First-principles data

PBEsol run on (110) monoclinic Sn4Cu2Sr3 surface (No. 12), film thickness 8.5 Å finished: electronic density of states near the Fermi level (within about 0.2 eV) = 0.676 states/eV per atom
AM05 run on (101) tetragonal GaPtZr4 surface (No. 124), film thickness 4.2 Å finished: electronic density of states near the Fermi level (within about 0.2 eV) = 1.185 states/eV per atom